First-principles data

Within G0W0@r2SCAN + r2SCAN relaxation energies, palladium at the lanthanum position (Pd_La) in hexagonal lanthanum oxide (P-3m1, trigonal) (remark: less sure for a partly filled d or f shell; r2SCAN misplaces the host's 4f levels; a charge may not be stable; the host's gap may be too narrow; not converged with the cell's size; not checked against measurements) is found to have an E(+3/+2) - E_VBM of 0.69 eV.
Cadmium at the germanium position (Cd_Ge) in GeSi3 (P-4m2, tetragonal) (an ordered alloy) was studied in r2SCAN with HSE06 band edges (remark: a charge may not be stable; this method missed its lab check), where its E(-1/-2) - E_VBM equals 0.80 eV and its E_CBM - E(-1/-2) equals 0.12 eV.
N on O's site in β-Ga2O3 (C2/m) (on the O site with 3 Ga neighbours at a mean 1.91 Å, net spin 0 μB at charge +3 and 1 μB at charge +2, in a metastable form at charge +3) was studied in HSE06 (remark: one charge is never the lowest (negative U); a lower electronic state was found), where its E(+3/+2) - E_VBM equals 0.64 eV and its E_CBM - E(+3/+2) equals 3.56 eV.
An indium vacancy defect (Vac_In) in IGZO (P2/m, monoclinic) (with its cations ordered, on the In site with 6 O neighbours at a mean 2.19 Å, net spin 1 μB at charge -2 and 0 μB at charge -3) was studied in DD-r2SCAN, where its E(-2/-3) - E_VBM equals 2.15 eV and its E_CBM - E(-2/-3) equals 1.93 eV.
Lanthanum at the indium position (La_In) in c-indium oxide (on the 24d site with 6 O neighbours at a mean 2.19 Å) was studied in HSE06 (remark: less sure for a partly filled d or f shell; the carriers may be the host's own; a charge may not be stable; the host's gap may be too narrow), where its E(+2/0) - E_VBM equals 0.37 eV and its E_CBM - E(+2/0) equals 2.24 eV.
Sr interstitial in carbon-doped oxide (SiCOH) with CH3:Si = 2:3 (mean over cells' lowest sites) was studied in PBEsol on r2SCAN geometries (remark: not checked against measurements; the glass is a bond-switching model), where its E(+2/0) - E_VBM equals 3.37 eV.
Within HSE06, B on O's site in MgO (Fm-3m) (remark: the host's gap may be too narrow) is found to have an E(-1/-2) - E_VBM of 5.82 eV and an E_CBM - E(-1/-2) of 0.72 eV.
Within r2SCAN+rVV10 + SOC, a lone O adatom on free-standing phosphorene-like (puckered) monolayer SnS (remark: one charge is never the lowest in HSE06 (negative U); such values missed their lab check) is found to have an E(+1/0) - E_VBM of -0.09 eV, an E_CBM - E(+1/0) of 1.87 eV, an ε(+1/0) vs. vacuum of -5.05 eV, an E(0/-1) - E_VBM of 1.62 eV, an E_CBM - E(0/-1) of 0.16 eV and an ε(0/-1) vs. vacuum of -3.34 eV.
Niobium at the carbon position (Nb_C) in 4H-silicon carbide (P63mc, hexagonal) (on the 2a site with 4 Si neighbours at a mean 1.89 Å) was studied in r2SCAN with HSE06 band edges + a polaron self-interaction correction (remark: less sure for a partly filled d or f shell; a charge may not be stable; the host's gap may be too narrow), where its E(+1/0) - E_VBM equals 2.39 eV and its E_CBM - E(+1/0) equals 0.75 eV.
Within HSE06, rhodium at the aluminum position (Rh_Al) in α-alumina (R-3c, rhombohedral) (net spin 1 μB at charge -3 and 0 μB at charge -4) (remark: one charge is never the lowest (negative U); an unsure charge correction) is found to have an E(-3/-4) - E_VBM of 7.38 eV and an E_CBM - E(-3/-4) of 0.74 eV.
A boron–vacancy defect pair (B_Si–Vac_O) in zircon-type hafnium silicate (in its lowest form at each charge) was studied in DD-r2SCAN (remark: not checked against measurements), where its E(+2/+1) - E_VBM equals 0.83 eV, its pressure derivative of the (+2/+1) level position above the valence-band maximum equals -21 meV/GPa and its d[EC − ε(+2/+1)]/dP equals 45 meV/GPa.
Within G0W0@r2SCAN + r2SCAN relaxation energies, a gold interstitial (Au_i) in α-quartz silica (P3221, trigonal) (remark: a lower state may be missing; spin-orbit coupling matters here, and is left out; less sure for a partly filled d or f shell; the host's gap may be too narrow; not converged with the cell's size; not checked against measurements) is found to have an E(+1/-1) - E_VBM of 6.07 eV.
A carbon interstitial (C_i) in monoclinic arsenic triselenide was studied in r2SCAN+rVV10 with HSE06 band edges (remark: a lower state may be missing), where its E(+2/0) - E_VBM equals 0.43 eV, its E_CBM - E(+2/0) equals 1.57 eV, its E(0/-1) - E_VBM equals 1.12 eV, its E_CBM - E(0/-1) equals 0.88 eV, its E(-1/-2) - E_VBM equals 1.39 eV and its E_CBM - E(-1/-2) equals 0.61 eV.
Within DD-RSH-CAM, a tungsten interstitial (W_i) in bixbyite dysprosium oxide (remark: a lower state may be missing; spin-orbit coupling matters here, and is left out; less sure for a partly filled d or f shell; the host's gap may be too wide; this method missed its lab check) is found to have an E(+3/+2) - E_VBM of 4.20 eV, an E_CBM - E(+3/+2) of 2.53 eV, an E(+2/+1) - E_VBM of 4.48 eV, an E_CBM - E(+2/+1) of 2.25 eV, an E(+1/0) - E_VBM of 5.33 eV and an E_CBM - E(+1/0) of 1.41 eV.
Cu on Ti's site in rutile TiO2 (P42/mnm) was studied in G0W0@r2SCAN + r2SCAN relaxation energies (remark: less sure for a partly filled d or f shell; the host's gap is unsure; a doubtful quasiparticle; not converged with the cell's size; not checked against measurements), where its E(-2/-3) - E_VBM equals 2.59 eV.
Phosphorus at the hafnium position (P_Hf) in monoclinic hafnium oxide (net spin 0 μB at charge +1 and 1 μB at charge 0, in a metastable form at charge 0) was studied in HISS (remark: one charge is never the lowest (negative U); this method missed its lab check), where its E(+1/0) - E_VBM equals 5.88 eV and its E_CBM - E(+1/0) equals 0.69 eV.